r2SCAN+rVV10 predicts that Pmc21 ScAlN2(010) [wurtzite (10-10)] on Cmce KO(110) has a W_sep of 1.78 J m⁻², a shortest interatomic distance across the interface of 2.25 Å and an interface dipole of 2.60 eV.
r2SCAN with HSE06 band edges gives PdTe2/AlN(000-1) (remark: this method failed its lab check) a φBn of 2.82 eV and a φBp of 2.79 eV.
dielectric-dependent PBE0 predicts that amorphous Ti0.7Ta0.3O1.56N0.39 on GaSb (remark: a learned potential made the glass; this method failed its lab check) has a calculated dielectric film band gap (Eg) of 3.764 eV.
r2SCAN+rVV10 with HSE06 band edges gives the PbF2(111) (fluorite structure)–Cu(111) interface a φBn of 2.32 eV.
r2SCAN+rVV10 with HSE06 band edges gives orthorhombic Ag2SO4(011) on orthorhombic SrHfO3(001) a VBO (Ag2SO4 relative to SrHfO3) of -0.23 eV and a CBO (Ag2SO4 relative to SrHfO3) of -2.81 eV.
r2SCAN with HSE06 band edges gives ScGa2/ZnO(0001) (remark: this method failed its lab check) a φBn of -0.89 eV and a φBp of 3.39 eV.
r2SCAN+rVV10 with HSE06 band edges gives orthorhombic LaYO3(100) on orthorhombic SnS(100) a VBO (LaYO3 relative to SnS) of -2.59 eV and a CBO (LaYO3 relative to SnS) of 2.53 eV.
r2SCAN+rVV10 predicts that pyrochlore Bi2Ru2O7(110) grown on tetragonal AlInP2(100) [zincblende (110)] (remark: this method failed a lab check: work of separation) has a W_sep of 1.71 J m⁻².
r2SCAN+rVV10 predicts that α-Ti3AlC2(0001) grown on monoclinic Cu2GeSe3(010) has a shortest interatomic distance across the interface of 2.48 Å and an interface dipole of 0.18 eV.
r2SCAN+rVV10 with HSE06 band edges gives a rhombohedral Bi4Se3(0001)/trigonal Si3N4(10-10) Schottky contact (remark: this method failed a lab check: a barrier's change between two metals on one substrate) a φBn of 4.21 eV and a φBp of 1.93 eV.
r²SCAN predicts that a Pb3Nb/Al2O3 stack (remark: a learned potential made the glass) has a separated-electrode WF of 3.855 eV and an unrelaxed interfacial separation energy per unit area of 0.277 J m⁻².
r2SCAN+rVV10 predicts that tetragonal NbP(103) grown on tetragonal PrSF(001) (remark: this method failed a lab check: work of separation) has a W_sep of 0.65 J m⁻².